When the elementary step CH₃C(O)₂CHC(CH₂)O* + O* → CH₃C(O)₂CHC(CH)O* + OH* on Ir(100) is calculated with RPBE//rev-vdW-DF2, the barrier height from the separately adsorbed reactants is 1.31 eV.
When the reaction Mo(CH2CHCH2)Cp(CO)2* + O* → Mo(CH2CCH2)Cp(CO)2* + OH* on Mo(111) is calculated with optB88-vdW//rev-vdW-DF2 (remark: the same calculation in rev-vdW-DF2 missed its lab check), the barrier height from the separately adsorbed reactants is 1.51 eV.